DFT results

* rocksalt NbC: DFT (PBEsol) room-temperature resistivity 17.6 micro-ohm cm; vs expt.: resistivity = 19 μΩ cm
* Sc4ZrN4 [I4/m]: r2SCAN meta-GGA room-temperature resistivity 27.1 micro-ohm cm
* Ti5VC5 [C2/m]: r2SCAN meta-GGA room-temperature resistivity 32.8 micro-ohm cm
* Bi4Sb3Te [Pm]: r2SCAN meta-GGA room-temperature resistivity 94.7 micro-ohm cm
* Nb3Ge2 [P4/mbm]: DFT (PBEsol) room-temperature resistivity 56.1 micro-ohm cm
* Pd5TlP [P4/mmm]: r2SCAN meta-GGA room-temperature resistivity 13.9 micro-ohm cm
* PrNiAs [P63/mmc]: r2SCAN meta-GGA room-temperature resistivity 49.4 micro-ohm cm
* Pt3Si [C2/m]: r2SCAN meta-GGA room-temperature resistivity 28.2 micro-ohm cm
* NdSb2 [Cmce]: r2SCAN meta-GGA room-temperature resistivity 40.3 micro-ohm cm
* Pd5ZnP [P4/mmm]: DFT (PBEsol) room-temperature resistivity 13.4 micro-ohm cm
* W2Si [I4/mcm]: r2SCAN meta-GGA room-temperature resistivity 22.8 micro-ohm cm
* Sc5O5N [C2/m]: r2SCAN meta-GGA room-temperature resistivity 19.3 micro-ohm cm
* Y2MgAg3 [P-3m1]: DFT (PBEsol) room-temperature resistivity 67.4 micro-ohm cm
* La3S4 [I-43d]: DFT (PBEsol) room-temperature resistivity 238.3 micro-ohm cm; vs expt.: resistivity = 350 μΩ cm (cubic, 300 K)
* Ca2PdGe3 [P6/mmm]: DFT (PBEsol) room-temperature resistivity 32.7 micro-ohm cm
* C15 LaNi2 [Fd-3m]: r2SCAN meta-GGA room-temperature resistivity 33.0 micro-ohm cm
* Sc3GaO [Pm-3m]: DFT (PBEsol) room-temperature resistivity 26.4 micro-ohm cm
* Sr2CaSn2N2 [P21/m]: r2SCAN meta-GGA room-temperature resistivity 37.5 micro-ohm cm
* Zr4AlN2 [Cmcm]: DFT (PBEsol) room-temperature resistivity 35.7 micro-ohm cm
* KPr3Se4 [P63/mmc]: r2SCAN meta-GGA room-temperature resistivity 111.0 micro-ohm cm
* Nb8GaC4 [C2/m]: r2SCAN meta-GGA room-temperature resistivity 76.6 micro-ohm cm
* ScHf6N8 [Fm-3m]: DFT (PBEsol) room-temperature resistivity 14.2 micro-ohm cm
* Sc2RuIr [Fm-3m]: r2SCAN meta-GGA room-temperature resistivity 3.5 micro-ohm cm
* Ta6GaC4 [Cmcm]: r2SCAN meta-GGA room-temperature resistivity 65.1 micro-ohm cm
* Nd5ThSb6 [C2/m]: r2SCAN meta-GGA room-temperature resistivity 24.2 micro-ohm cm
* Nb3Rh [Pm-3n]: r2SCAN meta-GGA room-temperature resistivity 33.2 micro-ohm cm
* Pr2Ir3Si5 [Ibam]: r2SCAN meta-GGA room-temperature resistivity 91.5 micro-ohm cm
* Zr3ZnO [Cmcm]: r2SCAN meta-GGA room-temperature resistivity 55.2 micro-ohm cm
* B13C2 [R-3m]: r2SCAN meta-GGA room-temperature resistivity 47.2 micro-ohm cm
* LaRuSi3 [I4mm]: r2SCAN meta-GGA room-temperature resistivity 27.0 micro-ohm cm
* Sc3Ru3BP2 [P-62m]: DFT (PBEsol) room-temperature resistivity 36.0 micro-ohm cm
* HfTi4N4 [C2/m]: r2SCAN meta-GGA room-temperature resistivity 58.5 micro-ohm cm